crystal; space group; case; theory; remark; result
Bi3AsS6; Cmc21, #36; Sb substitutional on S (next to 1 As and 3 Bi), 1/24 substitution; r²SCAN; doubtful; calculated maximum bandgap in the neighbourhood of the Fermi energy 0.532 eV
Pt3Cu4; I4/mmm; -; r²SCAN; -; calculated Eg 0.0 eV
TaNbW2; P4/mmm; -; TASK; -; D(E) averaged from about 0.4 eV below to about 0.4 eV above EF 0.707 states/eV per atom
Mn2NiAl3; P4/mmm, #123; (101) face, 8.0 Å thin film; optB86b-vdW; -; "D(E) averaged from about 0.2 eV below to about 0.2 eV above EF 0.601 states/eV per atom; spin polarization near the Fermi level -7.90 %; highest spin moment of any atom 3.467 μB"